First-principles data

Within r2SCAN meta-GGA, ordered Ta0.5Nb0.5VO5 (space group Amm2) is found to have a calculated band gap of 1.83 eV.
Cd4SnGeO8 (space group C2/m) (+1% biaxial strain in the (010) plane) was studied in HSE12, where its calculated band gap equals 2.34 eV.
Cs3FO4 (space group I4/mmm) was studied in r2SCAN meta-GGA, where its calculated band gap equals 0.00 eV.
ordered In0.5Ga0.5BN2 (space group I-42m) was studied in HSE06 hybrid DFT, where its calculated band gap equals 3.33 eV.
Within CAM-B3LYP, ordered Sn0.25Ge0.75S0.25Se0.75 (space group R3m) is found to have a calculated band gap of 2.09 eV.
Within MN15-L, α-O (space group C2/m) (at p = 1.5 GPa) is found to have a calculated band gap of 1.74 eV.
LiRbTe (space group P-6m2) was studied in WC, where its calculated band gap equals 1.71 eV.
Within HSE06 hybrid DFT, InGa4P2Sb3 (space group I-4m2) is found to have a calculated band gap of 0.71 eV.
AgC4N3 (space group Ima2) was studied in r²SCAN+rVV10, where its calculated band gap equals 3.84 eV.
Al3As2P (space group I-4m2) was studied in M05-2X, where its calculated band gap equals 4.01 eV.
Within HSE06 hybrid DFT, Mo2Si (space group P4/nmm) is found to have a calculated band gap of 0.00 eV.
Within HSE06 hybrid DFT, AgGaSeTe (space group Cc) (at p = 6 GPa) is found to have a calculated band gap of 1.57 eV.
Within GW (G0W0@r²SCAN), ordered SnSi0.25Ge0.75Se3 (space group P1) is found to have a calculated band gap of 1.81 eV.
Within AM05, IrNi (space group Pmmn) is found to have a calculated band gap of 0.00 eV.
ordered Mg0.5Zn0.5TlF3 (space group Fm-3m) was studied in r2SCAN meta-GGA, where its calculated band gap equals 4.48 eV.
BaRb2Se4Th (space group P2/m) was studied in HISS, where its calculated band gap equals 2.99 eV.
PtRu2 (space group C2/c) was studied in PBEsol+DMFT, where its calculated band gap equals 0.00 eV.
ordered Ta0.5Nb0.5N (space group P-62m) was studied in DFT-LDA, where its calculated band gap equals 0.00 eV.
Within optB88-vdW, Nb4AlC2P (space group P-6m2) is found to have a calculated band gap of 0.00 eV.
CdHgS2 (space group I-42d) was studied in HSEsol, where its calculated band gap equals 1.09 eV.
AlH2N (space group P3m1) was studied in rev-vdW-DF2, where its calculated band gap equals 4.48 eV.
AsRuTa (space group F-43m) was studied in evGW0@r²SCAN, where its calculated band gap equals 0.85 eV.
Within HSE06 hybrid DFT, Ag2Al3Cu (space group P-3m1) (keeping the Pd2CuAl3 lattice) is found to have a calculated band gap of 0.00 eV.
TaRuIrCu (space group Pmmm) was studied in r2SCAN meta-GGA, where its calculated band gap equals 0.00 eV.
AuCaO2 (space group C2/m) (keeping the SrAuO2 lattice) was studied in SCAN0, where its calculated band gap equals 3.50 eV.
AlAs4GaMgSn (space group I-4) was studied in PBE0, where its calculated band gap equals 2.13 eV.
AuNa2O4P (space group I-42m) was studied in HSE06 hybrid DFT, where its calculated band gap equals 1.98 eV.
Within r²SCAN+SOC, BaGaLiPd (space group R3m) (keeping the BaPdCuGa lattice) is found to have a calculated band gap of 0.00 eV.
beta-As2Co2O7 (at p = 5 GPa) was studied in HISS, where its calculated band gap equals 5.22 eV.
Within HSE06 hybrid DFT, Nb3Ta4 (space group I4/mmm) is found to have a calculated band gap of 0.00 eV.
Within DFT (PBEsol), AlAsGa2P2 (space group P3m1) (+3.6% equibiaxial strain in (0001)) is found to have a calculated band gap of 0.74 eV.
CdHg5S2Se4 (space group P1) was studied in CAM-B3LYP, where its calculated band gap equals 2.47 eV.